Calculated properties

According to r2SCAN+rVV10, the (10-17) surface of Sc2SbTe [R-3m, #166] has a work function Φ of 3.82 eV.

At the PBE0 level, MgTiF6 [Fm-3m] shows a calculated bandgap energy of 7.74 eV.

According to Boltzmann equation in PET-OMat, on a structure that the potential relaxed and DFT didn't, Bi2CuFeO6 [R3] (temperature: 300) (remark: without scattering by spins) has a b-axis lattice thermal conductivity at 300 K (machine-learned interatomic potential, phonon BTE) of 3.43 W m⁻¹ K⁻¹ and a lattice thermal conductivity along [001] at 300 K obtained by solving the BTE with MLIP force constants of 3.43 W m⁻¹ K⁻¹.

At the r²SCAN level, the (211) surface of Ti6CN2 [P42/mnm, #136] shows a surface energy σ of 2.75 J/m².

At the HSE06 level, MgSrCl4 [I41/a, #88] shows a calculated bandgap energy of 6.62 eV.

At the r2SCAN+U level, Mn3Ag4O8 [R32, #155] shows a D_calc of 6.81 g/cm^3 and an E_compound − E_competing phases of -31 meV per atom.

According to r²SCAN, La3ZnGa2 [P-3m1] has a D_calc of 6.41 g/cm^3, an E_compound − E_competing phases of 41 meV per atom, a cohesive energy of 3.69 eV per atom and a DOS(E_F) of 0.84 per eV per atom.

According to r2SCAN+rVV10, Cs2TiI6 [Fm-3m] has a mean atomic volume of 41.4 Å3/atom.

At the r2SCAN+rVV10 level, the (2-1-12) surface of Au2Pt7 [P-31m, #162] shows a surface energy σ of 1.98 J/m².

According to r²SCAN, Bi2FeO6 [P-1] has a D_calc of 6.96 g/cm^3, an E_compound − E_competing phases of 43 meV per atom and a cohesive energy of 4.08 eV per atom.

At the r2SCAN+rVV10 level, InCuTeS [I212121, #24] shows a mean atomic volume of 25.1 Å3/atom.

According to G₀W₀@r2SCAN, IrHf3 [I-42m, #121] has an excited-electron lifetime at 2 eV from one-shot GW of 4.8 fs, an electron inelastic mean free path λ at 2 eV in the G0W0 approximation of 0.7 nm, an electron inelastic mean free path λ at 5 eV in the G0W0 approximation of 0.2 nm, an inelastic lifetime τ of 2 eV holes in the G0W0 approximation of 2.7 fs and a hole IMFP at 2 eV (G0W0) of 0.7 nm.

According to r²SCAN, AlFeLa2O6 [R-3, #148] has a formation energy per atom of -3.18 eV per atom.

According to phonons alone in r2SCAN, at 300 K, PdBaGe [P213, #198] has a r2SCAN electron mean free path at 300 K, including any spin-orbit correction of 10.5 nm and a phonon-limited electrical resistivity at 300 K (r2SCAN, including any spin-orbit correction) of 48.67 uOhm cm.

At the PBEsol level, WZrLi2O6 [R3, #146] shows a D_calc of 5.98 g/cm^3 and an E_compound − E_competing phases of 44 meV per atom.

According to r²SCAN, Ga2Sr2O5 [Pbca, #61] has a magnetic moment of 0.00 Bohr magnetons per atom.

At the DD-r2SCANH with spin-orbit coupling level, ZrBa6O8 [Fm-3m, #225] shows a calculated bandgap energy of 4.93 eV.

At the r2SCAN+DMFT at 600 K with a fixed double counting, paramagnetic, with an assumed rate for phonons level, Co6LiGe6 [P6/mmm, #191] (remark: with mostly assumed scattering) shows a ρ(T = 600 K) calculated within DMFT of 40 uOhm cm and a DFT+DMFT thermopower S(600 K) of -38.8 μV/K.

According to r²SCAN, the (101) surface of Mo5Ge3 [I4/mcm] has a surface energy σ of 1.83 J/m².

At the r²SCAN level, IrCuAl2 [Cmme] shows a phonon-limited resistivity at 300 K along the most conductive direction (r2SCAN) of 22.10 uOhm cm.

According to r2SCAN+rVV10, for the best-conducting or the mean polarisation, Bi3Sn3La2 [Pmmm, #47] has a ħω_p of the lowest plasmon (most conductive polarisation or polarisation average) of 13.42 eV.

According to HSEsol, GaLiSi [F-43m, #216] has a magnetic moment of 0.00 Bohr magnetons per atom.

According to DD-RSH-CAM with spin-orbit coupling, Cu2B2Se3S [C2] has a calculated lowest direct band-to-band transition energy minus band gap in DD-RSH-CAM of 0.00 eV.

According to r2SCAN+rVV10, the (170) surface of Cu2YSb2 [Cmcm, #63] has a work function Φ of 4.30 eV.

At the r²SCAN level, Al3ZrC3 [P63/mmc, #194] shows a mean atomic volume of 11.7 Å3/atom.

According to r²SCAN, CoFeB [Fmmm, #69] has a rigidity modulus of 148 GPa and a Young's modulus of elasticity of 374 GPa.

At the rev-vdW-DF2 level, AgBiTe2 (silver bismuth telluride) [R-3m, #166] shows a formation energy per atom of -0.14 eV per atom.

At the r2SCAN, of the electrons alone, at long wavelengths level, K2Te [Fm-3m] shows an optical birefringence of 0.000 and a refraction index of 1.800.

According to r2SCAN+rVV10, quasi-harmonic to first order, AlGaSb2 [R3m, #160] has a mean linear thermal expansion coefficient at 300 K from r2SCAN of 5.4 ppm/°C, a r²SCAN mean coefficient of linear thermal expansion (CLTE) between 300 and 1000 K of 5.9 ppm/°C, a r2SCAN-calculated mean Grüneisen constant at 300 K of 0.68 and a thermal pressure coefficient αK_T at 300 K calculated with r²SCAN of 0.91 MPa/K.

According to Boltzmann equation in PET-MAD, on a structure that the potential relaxed and DFT didn't, ScLu3O6 [R-3, #148] (temperature: 300, grain: 20) has a direction-averaged lattice thermal conductivity at 300 K from the phonon BTE with a machine-learning interatomic potential of 11.57 W m⁻¹ K⁻¹, a phonon thermal conductivity in the direction of highest conductivity at 300 K from Boltzmann transport calculations with an ML potential of 12.10 W m⁻¹ K⁻¹, a lowest principal lattice thermal conductivity (LTC) at 300 K from a phonon BTE calculation with a machine learning potential (MLP) of 10.49 W m⁻¹ K⁻¹, a κ_L anisotropy (max/min) at 300 K from the phonon BTE with an ML potential of 1.15, a direction-averaged LTC in the isotopically pure limit at 300 K (MLP-based phonon BTE) of 11.57 W m⁻¹ K⁻¹ and a mean relative phonon linewidth at 300 K (BTE, machine-learning potential) of 1.50 %.

According to time-dependent r2SCAN, Ca2RhIrO6 [C2/m] has a position of the main maximum of −Im(1/ε) in TD-DFT of 37.1 eV.

According to r²SCAN, Bi2ZnB2O7 (bismuth zinc oxyborate) [Pba2, #32] (remark: without LO-TO splitting) has a highest phonon wavenumber at q = 0 (without LO–TO splitting) of 1379 1/cm.